Calculated properties

ωB97M-V//ωB97X-D3(BJ) gives gaseous ZnF(acac) (name: (acetylacetonato)fluorozinc) a C 2p weight in the excess-electron MO of the relaxed anion of 63 %, an O 2p weight in the excess-electron MO of the relaxed anion of 23 %, a H 1s weight in the excess-electron MO of the relaxed anion of 9 %, a weight of the relaxed anion's excess-electron orbital outside the span of the occupied free-atom shells of 5 % and an RMS orbital radius of the additional electron in the relaxed negative ion of 2.1 angstrom.
ωB97M-V//ωB97X-D3(BJ) predicts that gaseous SnH2(CO) (name: carbonyldihydridotin) has a C 2p weight in the excess-electron MO of the relaxed anion of 37 %, a Sn 5p weight in the excess-electron MO of the relaxed anion of 31 %, an O 2p weight in the excess-electron MO of the relaxed anion of 19 %, a C 2s weight in the excess-electron MO of the relaxed anion of 4 %, a weight of the relaxed anion's excess-electron orbital outside the span of the occupied free-atom shells of 8 % and an RMS orbital radius of the additional electron in the relaxed negative ion of 2.2 angstrom.
ωB97M-V//ωB97X-D3(BJ) gives gaseous CH2=C=O (name: ketene) (remark: the ion is at best metastable) a C 2p weight in the excess-electron MO of the relaxed anion of 41 %, an O 2p weight in the excess-electron MO of the relaxed anion of 30 %, a C 2s weight in the excess-electron MO of the relaxed anion of 10 %, a H 1s weight in the excess-electron MO of the relaxed anion of 8 %, a weight of the relaxed anion's excess-electron orbital outside the span of the occupied free-atom shells of 11 % and an RMS orbital radius of the additional electron in the relaxed negative ion of 1.7 angstrom.
ωB97M-V//ωB97X-D3(BJ) gives gaseous C5F10O (name: perfluoro(3-methyl-2-butanone)) a C 2p weight in the excess-electron MO of the relaxed anion of 48 %, an O 2p weight in the excess-electron MO of the relaxed anion of 36 %, a F 2p weight in the excess-electron MO of the relaxed anion of 7 %, a weight of the relaxed anion's excess-electron orbital outside the span of the occupied free-atom shells of 5 % and an RMS orbital radius of the additional electron in the relaxed negative ion of 1.6 angstrom.
ωB97M-V//ωB97X-D3(BJ) predicts that gaseous Cu(acac)(CO) (name: (acetylacetonato)(carbonyl)copper) (remark: the ion is at best metastable) has a C 2p weight in the excess-electron MO of the relaxed anion of 61 %, an O 2p weight in the excess-electron MO of the relaxed anion of 21 %, a weight of the relaxed anion's excess-electron orbital outside the span of the occupied free-atom shells of 12 % and an RMS orbital radius of the additional electron in the relaxed negative ion of 1.9 angstrom.
ωB97M-V//ωB97X-D3(BJ) predicts that gaseous CH2=CF (name: 1-fluorovinyl radical) has a C 2p weight in the excess-electron MO of the relaxed anion of 55 %, a C 2s weight in the excess-electron MO of the relaxed anion of 23 %, a F 2p weight in the excess-electron MO of the relaxed anion of 11 %, a H 1s weight in the excess-electron MO of the relaxed anion of 6 %, a weight of the relaxed anion's excess-electron orbital outside the span of the occupied free-atom shells of 6 % and an RMS orbital radius of the additional electron in the relaxed negative ion of 1.4 angstrom.
ωB97M-V//ωB97X-D3(BJ) predicts that gaseous CHFBr (name: bromofluoromethyl radical) has a C 2p weight in the excess-electron MO of the relaxed anion of 50 %, a C 2s weight in the excess-electron MO of the relaxed anion of 19 %, a Br 4p weight in the excess-electron MO of the relaxed anion of 16 %, a F 2p weight in the excess-electron MO of the relaxed anion of 9 % and an RMS orbital radius of the additional electron in the relaxed negative ion of 1.6 angstrom.
ωB97M-V//ωB97X-D3(BJ) predicts that gaseous ZnCl(hfac) (name: chloro(hexafluoroacetylacetonato)zinc) has a C 2p weight in the excess-electron MO of the relaxed anion of 62 %, an O 2p weight in the excess-electron MO of the relaxed anion of 28 %, a F 2p weight in the excess-electron MO of the relaxed anion of 5 %, a weight of the relaxed anion's excess-electron orbital outside the span of the occupied free-atom shells of 4 % and an RMS orbital radius of the additional electron in the relaxed negative ion of 2.0 angstrom.